Computed values

The (As_Ge + O_i) complex in diamond-cubic germanium in Fd-3m (at the measured lattice, charge +1, atom: Ge with 1 O at 1.78 Å, 2 Ge at 2.43 to 2.44 Å and 1 As at 2.46 Å, 1.8 Å from the defect) was studied in PBEsol ΔSCF on r2SCAN geometries (remark: such values missed their lab check; one k-point can split like atoms by about 0.3 eV; it made Ge-O's shifts about four times too small), where its change in germanium 2p binding energy from its perfect-crystal value equals 0.70 eV.